Computed values

| Crystal | Symmetry | Case | Method | Result |
|---|---|---|---|---|
| HfNb2N | P4/nmm | - | WC | density of states within about 0.2 eV of the Fermi level 0.802 states/eV per atom |
| monoclinic AgSn | P21/m | - | PBEsol | density of states within about 0.2 eV of the Fermi level 0.364 states/eV per atom; mean Fermi velocity 9.589 10⁵ m/s |
| Ti5Ga | Cmmm | - | r2SCAN+SOC | density of states within about 0.2 eV of the Fermi level 1.190 states/eV per atom |
| Cu2GaZn3 | P-4m2 | on the lattice of Cu2GaAl3 | WC | density of states within about 0.2 eV of the Fermi level 0.330 states/eV per atom |
| cubic TiV4W | F-43m | +1% (001) biaxial strain | r²SCAN | density of states within about 0.2 eV of the Fermi level 1.561 states/eV per atom; energy relative to the unstrained cell 1.609 meV/atom; mean in-plane stress, positive in tension 1.934 GPa |
| PdCuBiO | P4/nmm | - | WC | density of states within about 0.2 eV of the Fermi level 0.517 states/eV per atom |
| cubic Sc2CuPd | Fm-3m | - | LDA | density of states within about 0.2 eV of the Fermi level 0.727 states/eV per atom; mean Fermi velocity 4.789 10⁵ m/s |
| YCuNiB2C | I-4m2 | - | HSE06 | density of states within about 0.2 eV of the Fermi level 0.350 states/eV per atom |